First-principles data

We ran DFT-PBEsol on ordered Mg0.875Cd0.125O [R-3m] (remark: without LO-TO splitting) and found that its top optical phonon is 670 cm-1. We ran PET-OMat-S (machine-learned potential) on ZrSiSb2 [Amm2] (remark: without LO-TO splitting) and found that its top optical phonon is 339 cm-1. We ran DFT-HSE06 on CdSiP2 (cadmium silicon phosphide) [I-42d] (+1% uniaxial strain along [100]) (remark: without LO-TO splitting) and found that its top optical phonon is 489 cm-1. We ran DFT-r2SCAN on BaSrAsBr [R3m] (remark: without LO-TO splitting) and found that its top optical phonon is 162 cm-1. We ran DFT-r2SCAN on Mg3Sn3S2Se4 [P-3m1] (remark: without LO-TO splitting) and found that its top optical phonon is 317 cm-1. When TaNi2 [Immm] is calculated with DFT-PBEsol (remark: without LO-TO splitting), the top optical phonon is 256 cm-1. When CsOsF6 (cesium hexafluoroosmate(V)) [R-3] (+1.5% uniaxial strain along [1-100]) is calculated with DFT-r2SCAN (remark: without LO-TO splitting), the top optical phonon is 674 cm-1. We ran DFT-PBEsol on In2GeI4 [C2/m] (on the lattice of In2SnI4) (remark: without LO-TO splitting) and found that its top optical phonon is 129 cm-1. We ran DFT-PBEsol on Ti3AlB [Pm-3m] (remark: without LO-TO splitting) and found that its top optical phonon is 721 cm-1. When PdC2 [Pa-3] is calculated with SevenNet-l3i5 (machine-learned potential) (remark: without LO-TO splitting), the top optical phonon is 1516 cm-1. When MoOBr2I2 [C2/m] (-0.75% biaxial strain in the (001) plane) is calculated with DFT (LDA) (remark: without LO-TO splitting), the top optical phonon is 633 cm-1. When LiRb2TeF [P4/mmm] is calculated with DFT-PBEsol (remark: without LO-TO splitting), the top optical phonon is 225 cm-1. When Ga2PN [P4/mmm] (-2.4% biaxial strain in the (001) plane) is calculated with DFT-PBEsol (remark: without LO-TO splitting), the top optical phonon is 396 cm-1. We ran PET-MAD-S 1.6+D3(BJ) (machine-learned potential) on ordered Sc0.25Ga0.25Al0.5N [P-42m] (remark: without LO-TO splitting) and found that its top optical phonon is 733 cm-1. When In4BiSb3 [P-43m] (+1.6% uniaxial strain along [001]) is calculated with vdW-DF2 (remark: without LO-TO splitting), the top optical phonon is 138 cm-1. When Cu2GaAl3 [P-4m2] is calculated with MACE-MPA-0 (machine-learned potential) (remark: without LO-TO splitting), the top optical phonon is 281 cm-1. We ran DFT-HSE06 on CoSn2 (cobalt distannide) [Fm-3m] (+1% biaxial strain in the (001) plane) (remark: without LO-TO splitting) and found that its top optical phonon is 189 cm-1. We ran DFT-r2SCAN on V4GaSi [P4/mmm] (remark: without LO-TO splitting) and found that its top optical phonon is 378 cm-1. When Sr2CdO3 [Immm] (on the lattice of Ca2CdO3) is calculated with DFT-r2SCAN (remark: without LO-TO splitting), the top optical phonon is 481 cm-1. When SnVGe2 [Pmc2_1] (on the lattice of SnSiGe2) is calculated with MACE-MPA-0 (machine-learned potential) (remark: without LO-TO splitting), the top optical phonon is 202 cm-1. When AuNO2F6 [P2/m] (at 1 GPa) is calculated with HSE06+D3(BJ) (remark: without LO-TO splitting), the top optical phonon is 2523 cm-1. When Li3Te2 [P4mm] is calculated with DFT-HSE06 (remark: without LO-TO splitting), the top optical phonon is 380 cm-1. We ran DFT-r2SCAN on Ba3Al3Ge2SbO14 [P321] (on the lattice of Ba3Ga3Ge2SbO14) (remark: without LO-TO splitting) and found that its top optical phonon is 855 cm-1. We ran PET-OMat-S (machine-learned potential) on RbAu3Si [R3m] (remark: without LO-TO splitting) and found that its top optical phonon is 269 cm-1. When XeBr2 (xenon dibromide) [I4/mmm] is calculated with DFT (LDA) (remark: without LO-TO splitting), the top optical phonon is 275 cm-1. We ran PET-OMat-S (machine-learned potential) on CoAl4As4Se [R3m] (remark: without LO-TO splitting) and found that its top optical phonon is 363 cm-1. We ran DFT-HSE06 on AgTl2TaO4 [Cm] (remark: without LO-TO splitting) and found that its top optical phonon is 843 cm-1. When ordered BeSe0.5Te0.5 [I-42d] is calculated with r²SCAN+D3(BJ) (remark: without LO-TO splitting), the top optical phonon is 579 cm-1. When AgAlS2 (silver aluminum sulfide) [P3m1] (+1% biaxial strain in the (10-10) plane) is calculated with PET-OMAD-S (machine-learned potential) (remark: without LO-TO splitting), the top optical phonon is 439 cm-1. When CSe2 (carbon diselenide) [R-3c] is calculated with r²SCAN+D3(BJ) (remark: without LO-TO splitting), the top optical phonon is 1338 cm-1. When PbSe2 (lead diselenide) [I4/mcm] (-0.75% uniaxial strain along [100]) is calculated with DFT-r2SCAN (remark: doubtful: the cell may not be fully relaxed; without LO-TO splitting), the top optical phonon is 272 cm-1. We ran DFT-r2SCAN on ordered HgS0.5Se0.25Te0.25 [Amm2] (remark: without LO-TO splitting) and found that its top optical phonon is 245 cm-1.